PBEsol on HSE06 geometries gives palladium substituting for zinc in B4 ZnO (charge -1, spin 1/2, about Cs symmetry, nucleus: Zn with 4 O at 1.97 to 1.98 Å, 5.05 Å from the atom with the most spin) a quadrupole coupling constant of ⁶⁷Zn of 1.39 MHz and a N↑ − N↓ in the atom's Voronoi cell of 0.004 electrons.